Simulation summary

Crystal & Symmetry & Theory & B0 [GPa] \\
\hline
Y2ScInN4 & Cmmm & PET-MAD-S 1.6+D3(BJ) (machine-learned potential) & 169 \\
rhombohedral Cs₂O₈PbS₂ & R3̄m & DFT (PBEsol) & 30 \\
TaNb4Mo & Cmmm & MACE-MPA-0 (machine-learned potential) & 194 \\
orthorhombic InPd₃ & Pmmn & PET-MAD-S 1.6 (machine-learned potential) & 139 \\